First-principles data

With PBEsol, we obtain for tetragonal Ru2Si3 (P-4c2) (-4.5% uniaxial strain along [001], other dimensions held) (remark: doubtful) a strain energy per atom of 34.02 meV/atom.
With PET-OMat-S (machine-learned potential), we obtain for Mo₂W₂Ta (Fmm2, #42) ([001], [100] shear strain component = +1.5%) a strain energy per atom of 1.165 meV/atom and a τ of 1.507 GPa.
Calculations on WN (P6₃mc, #186) (-3.6% biaxial strain in (0001), no Poisson relaxation) with PET-MAD-S 1.6 (machine-learned potential) yield a strain energy per atom of 44.13 meV/atom and a mean biaxial stress (tension positive) of -17.77 GPa.
Calculations on HfPbO₃ (R3m, #160) (-1% (0001) biaxial strain) with LDA yield a strain energy per atom of 2.691 meV/atom and a mean biaxial stress (tension positive) of -2.989 GPa.
Calculations on wurtzite ZnS (P6₃mc, #186) (-2% [112̄0] uniaxial strain) with SevenNet-0+D3(BJ) (machine-learned potential) yield a strain energy per atom of 2.032 meV/atom and a σ (uniaxial, tension positive) of -1.669 GPa.
Calculations on Al₂InN₃ (P3m1, #156) (uniaxial strain ∥ [11̄00]: -3%, transverse dimensions constant) with PET-MAD-S 1.6+D3(BJ) (machine-learned potential) yield a strain energy per atom of 10.67 meV/atom and a σ (uniaxial, tension positive) of -9.592 GPa.
With MACE-MPA-0 (machine-learned potential), we obtain for Zn₂HgCdS₄ (P3m1, #156) (-2% (0001) biaxial strain) a strain energy per atom of 6.031 meV/atom and a mean biaxial stress (tension positive) of -2.125 GPa.
With PET-OMat-S (machine-learned potential), we obtain for beta-Y2Si2O7 (C2/m) (+2% uniaxial strain along [001]) a strain energy per atom of 1.948 meV/atom and a σ (uniaxial, tension positive) of 2.405 GPa.